DFT results

HSE06 hybrid DFT run on Ru2FeNiAl4 (P4mm) finished: net magnetic moment μ = 0.3 μ_B/atom
HSE06 hybrid DFT run on LiNaFr2Se2 (P-4m2, No. 115), -1.5% uniaxial strain along [100] finished: mean atomic volume = 33 Å^3/atom
rev-vdW-DF2 run on lead monoselenide (PbSe) (Cmcm, No. 63), on the lattice of PbS finished: electron effective mass m* = 0.16 m_0; vs measured: unstrained PbSe (Fm-3m): electron mass = 0.3 m_e (average weighted mass)
AM05 run on BaSnO3 (R-3) finished: Voigt–Reuss–Hill shear modulus = 36.92 GPa, VRH-averaged elastic modulus E = 98.02 GPa, second-order elastic constant C11 = 178.8 GPa, second-order elastic constant C12 = 95.84 GPa, second-order elastic constant C13 = 53.84 GPa; vs measured: BaSnO3 (cubic, Pm-3m): shear modulus = 99.9 GPa (ceramic, 298 K, about 95% dense), Young's modulus = 244 GPa (ceramic)
LAK run on MgNa4Si2Se6 (C2, No. 5), -1% uniaxial strain along [100] finished: calculated VBM–CBM gap = 3.5 eV; vs measured: unstrained MgNa4Si2Se6 (monoclinic, C2): band gap = 2.85 eV
DFT (PBEsol) run on Al2Pt4MnCr (P4/mmm, No. 123) (remark: not the ground state) finished: vL (polycrystal) = 4.746 km/s, transverse elastic wave velocity in the polycrystal = 2.408 km/s, Debye temperature ΘD from the average sound velocity = 332.0 K
DFT (PBEsol) run on Pb3Te2Br2 (C2/m), +1.5% biaxial strain in the (001) plane finished: mean atomic volume = 37 Å^3/atom
HSE06+BSE run on C16H11ClO (P1, No. 1), +1% biaxial strain in the (001) plane finished: EB of the lowest-lying direct exciton = 1.917 eV, optical gap (lowest bright exciton) = 2.283 eV
PET-MAD-S 1.6 (machine-learned potential) run on InCdCsP2 (C2/m, No. 12) finished: lowest zone-centre optic mode frequency (negative when imaginary) = 35.80 cm-1
DFT-LDA run on PtSrF6 (Fm-3m, No. 225), +4.5% biaxial strain in the (001) plane, other dimensions held (remark: doubtful) finished: directional harmonic mean hole mass ⟨1/mh*⟩⁻¹ = 7.518 m_0
DFT (PBEsol) run on Mg2CdZr (P4/mmm, No. 123) finished: density = 5.032 g/cc, mean nearest-neighbor separation = 3.052 Å, length of lattice vector a = 4.317 Å, lattice parameter c = 4.467 Å, average distance from the Zr site to its 12 nearest neighbors = 3.088 Å
HSE06 hybrid DFT run on Ga6PSb5 (Pmmm, No. 47) finished: mean density of states in a window of roughly ±0.4 eV centred on EF = 0.377 states/eV per atom
DFT (PBEsol) run on cesium tetrabromomanganate (Cs2MnBr4) (I4/mmm, No. 139) (remark: not the ground state) finished: net magnetic moment μ = 0.7 μ_B/atom
DFT (PBEsol) run on B3AlNP3 (Amm2, No. 38) (remark: doubtful: the gap is so narrow that the bands may be inverted) finished: directional harmonic mean hole mass ⟨1/mh*⟩⁻¹ = 0.324 m_0
DFT-LDA run on Ga2CoHf6 (P-62m, No. 189), at 4 GPa finished: mean atomic volume = 18 Å^3/atom
BEEF-vdW run on SnMoSSe3 (Pm) finished: mean density of states in a window of roughly ±0.2 eV centred on EF = 0.373 states/eV per atom